Calculated properties

With optB88-vdW, we obtain for orthorhombic Ti2TaNbAl10Hg2 [#25] (distant dopant pair) a N(E) within ~0.4 eV of E_F of 0.503 states/eV per atom.
With r²SCAN+rVV10, we obtain for Ni substituting for Al (NiAl) in tetragonal LaGa6Al [#123] (substituted fraction x = 1/4) a N(E) within ~0.4 eV of E_F of 0.331 states/eV per atom.